Calculated properties

1. α-Bi, +3% uniaxial strain along [1-100]: BEEF-vdW N(E) within ~0.2 eV of EF 0.112 states/eV per atom, energy difference ΔE with respect to the unstrained lattice 4.055 meV per atom, σ_uniaxial (tensile > 0) 0.856 GPa
2. Na2SeS [#186]: HSE06 hybrid DFT ρ_calc 2.718 g/cm^3, average nearest-neighbour interatomic distance 2.612 angstrom, a 4.582 angstrom, unit-cell edge length c 10.55 angstrom, avg. NN distance (Se) 2.289 angstrom, avg. NN distance (S) 2.289 angstrom